Simulation summary

Calculations on the HgSbAs(11-20) surface [P3m1] (slab thickness = 9.9 Å) with r2SCAN meta-GGA yield an E_surf of 0.17 J/m². With SOGGA, we obtain for Sc2Ru6B [Fm-3m] a DOS within ~0.4 eV of E_F of 1.275 states/eV per atom. With r2SCAN meta-GGA, we obtain for the neutral point defect V_Cd (site 4 of 4) in Cd4Hg2S3Se3 [Pmm2] (supercell of 24 atoms) an average outward displacement of the defect's nearest neighbors of -0.049 Å and a maximum host-atom displacement of 0.196 Å. With DFT (PBEsol), we obtain for TaCr3S8 [R-3m] a DOS within ~0.4 eV of E_F of 0.525 states/eV per atom, a spin polarisation near the Fermi level of 64.81 % and a largest local spin magnetic moment μ_spin of 2.273 μB. Calculations on As substituting for Sn in La5AuSn2 [Pbam] (1 in 8) with PET-OMat-S (machine-learned potential) yield a substitution energy E_sub of -0.87 eV. With HSE06 hybrid DFT, we obtain for the Ti3TaIn2C2(11-20) surface [P3m1] (slab thickness = 6.2 Å) (remark: doubtful: it includes the strain energy of another functional's geometry) an E_surf of 2.42 J/m². Calculations on the point defect S_As (site 1 of 6) in In5Ga3As8 [Pmm2] (1 in every 16 substituted) with r2SCAN meta-GGA yield a calculated energy of the lowest unoccupied state relative to the highest occupied state of 0.000 eV. Calculations on the point defect In_Mn in L21 MnCo2Si (1 in every 8 substituted) with r2SCAN meta-GGA (remark: doubtful: the average over energy may be far from the value at the Fermi level itself, and can even change the other way) yield a spin polarisation near the Fermi level of 69.80 %. With r2SCAN-L, we obtain for LiCd3Ti4Al4Ga4 [Fmm2] (remark: doubtful: it includes the strain energy of another functional's geometry) an alloy formation enthalpy from the Pmm2 parent compounds CdTiAlGa and LiTiAlGa of 1.719 meV per atom. Calculations on the point defect As_Si in Sc2SiTe [R-3m] (1 in every 7 substituted) with DFT-LDA (remark: doubtful: it includes the strain energy of another functional's geometry) yield a substitution energy E_sub of -1.93 eV. Calculations on B substituting for N in AgNCO [P21/m] (1 in 12) with r2SCAN+D3(BJ) yield an a-axis length of 3.305 Å, a b of 6.153 Å, a cell length c of 5.670 Å, a mean distance between the dopant and the closest atom of 1.462 Å and a relative change in volume per atom of 1.385 %. Calculations on a neutral Te vacancy (next to 2 Ti and 1 Zr) in ZrTiTe4 [P2/m] (24-atom cell) with r2SCAN+D3(BJ) yield a DOS within ~0.4 eV of E_F of 0.466 states/eV per atom. With r2SCAN meta-GGA, we obtain for the Ti4InSbN2(11-20) surface [P-6m2] (slab thickness = 7.9 Å) a vacuum work function of 3.72 eV. With MS-PBEl, we obtain for the neutral point defect Y_Fe in Y3Fe4Si4 [I-43m] (33-atom cell, chemical potentials of the pure elements) (remark: doubtful: it includes the strain energy of another functional's geometry) a formation energy E_f of 3.40 eV. With vdW-DF, we obtain for the (11-20) surface of Sr2IrZn [R3m] (15.1 Å film) (remark: doubtful: it includes the strain energy of another functional's geometry) an E_surf of 0.84 J/m². Calculations on a sheet of Te2As2Se [R-3m] (1 ML) with PBEsol+D3(BJ) yield an ionization potential (IP) of 4.89 eV. With HSE12s, we obtain for CuCo3Al2 [P4/mmm] (remark: doubtful: the cell isn't fully relaxed) a cell volume per atom of 12.8 Å³/atom. With r2SCAN meta-GGA, we obtain for the (110) surface of Fe4Pt3Ni [P4/mmm] (9.4 Å film) a net magnetic moment μ of 1.82 μB/atom. With DFT (PBEsol), we obtain for the point defect Si_Sb (site 1 of 3) in In2Al2PSb3 [P1] (1 in every 12 substituted) a substitution energy E_sub of 1.06 eV. Calculations on the point defect Bi_Zn in KLiZnO2 [C2/m] (1 in every 6 substituted) with r2SCAN-L yield a total magnetization of the cell of 1 μB and a largest local spin magnetic moment μ_spin of 0.336 μB. Calculations on the (110) surface of Y3RhPd2InSn2 [Amm2] (5.3 Å film) with DFT (PBEsol) yield a DOS within ~0.2 eV of E_F of 0.801 states/eV per atom. With HSE12s+SOC, we obtain for TaCuZn2 [Cmmm] a cell volume per atom of 14.6 Å³/atom. With DFT (PBEsol), we obtain for the point defect Cd_Pd in TiPdAu6 [C2/m] (1 in every 4 substituted) a substitution energy E_sub of -0.24 eV. With DFT-LDA, we obtain for Fe substituting for Mn (12-fold site) in Mn2Ge [I4/mmm] (5% Fe) a DOS within ~0.4 eV of E_F of 1.061 states/eV per atom, a spin polarisation near the Fermi level of 10.56 %, a total magnetization of the cell of 36.94 μB and a largest local spin magnetic moment μ_spin of 2.241 μB. With r2SCAN meta-GGA, we obtain for Ca2Br3Cl [Pm] an a-axis length of 6.512 Å, a b of 4.297 Å and a cell length c of 6.829 Å. With WC, we obtain for the point defect Bi_Zr in Pb3Zr2TiO9 [Cm] (1 in every 6 substituted) a total magnetization of the cell of 1 μB and a largest local spin magnetic moment μ_spin of 0.171 μB. Calculations on the neutral point defect S_Au in AuCu2AlS4 [I-42m] (32-atom cell, chemical potentials of the pure elements) with DFT (PBEsol) yield a formation energy E_f of 1.18 eV. With LAK, we obtain for the neutral point defect Sb_i in InB4PSb4 [I-4] (supercell of 30 atoms) a calculated energy of the lowest unoccupied state relative to the highest occupied state of 0.000 eV. With r2SCAN meta-GGA, we obtain for Ba3FeNb2O9 [P-3m1] (remark: doubtful) a DOS within ~0.4 eV of E_F of 0.131 states/eV per atom. With vdW-DF3-opt1, we obtain for the Ru3Ir(0001) surface [P63/mmc] (slab thickness = 8.6 Å) (remark: doubtful: it includes the strain energy of another functional's geometry) an E_surf of 3.04 J/m². With r2SCAN meta-GGA, we obtain for the neutral point defect Pd_Sn in Pd5SnGe [P4/mmm] (supercell of 28 atoms) an average outward displacement of the defect's nearest neighbors of -0.014 Å and a maximum host-atom displacement of 0.026 Å. With DFT (PBEsol), we obtain for the neutral point defect V_Zn (site 2 of 2) in CuZn2GaSe4 [R3m] (32-atom cell, chemical potentials of the pure elements) a formation energy E_f of 0.27 eV.